{"compound": "RhPtTe2", "space_group": "R3m", "method": "r2SCAN+rVV10", "CIELAB lightness": 82, "CIELAB a* (+ red, − green)": -4, "CIE b*": 2, "C* value in CIELAB color space": 4}
{"compound": "NbTiO4", "space_group": "P21/c", "method": "r2SCAN+U", "closest Nb–O contact distance [angstrom]": 1.97, "closest Ti–O contact distance [angstrom]": 2.00}
{"compound": "Ga6Rh7Zr4", "space_group": "Im-3m", "method": "r2SCAN", "Re ε_r at 633 nm wavelength": 11, "imaginary relative permittivity (2nk) at 633 nm": 25}
{"compound": "YB2C", "space_group": "Pbam", "method": "r2SCAN", "N(E_F) [per eV per atom]": 0.20}
{"compound": "Ga2PdSc2", "space_group": "C2/m", "method": "r2SCAN", "interband ε_2 at 0.5 eV": 67, "interband ε_2 at 0.75 eV": 54, "interband ε_2 at 1 eV": 40, "interband ε_2 at 1.25 eV": 30, "interband ε_2 at 1.5 eV": 21, "interband ε_2 at 2 eV": 13}
{"compound": "CaMg6NiO8", "space_group": "P4/mmm", "method": "r2SCAN+U shifted to the HSE06 gap", "n_o(589 nm)": 1.81, "refractive index for 589 nm light polarised parallel to the c-axis": 1.77}
{"compound": "BaFe2Se4O12", "space_group": "P2/c", "method": "r2SCAN+U shifted to the HSE06 gap", "long-wavelength refractive index": 1.93, "clamped-ion dielectric permittivity ε(∞)": 3.74, "589 nm refractive index": 1.99, "long-wavelength birefringence": 0.122, "birefringence (λ = 589 nm)": 0.135, "Abbe value": 20}
{"compound": "C10H20O2", "space_group": "P21", "method": "r2SCAN+rVV10 shifted to the HSE06 gap", "refractive index for 589 nm light polarised at an angle of 31° to the a-axis": 1.57, "refractive index n_b at 589 nm": 1.58, "refractive index at 589 nm at 56° to the c axis": 1.58}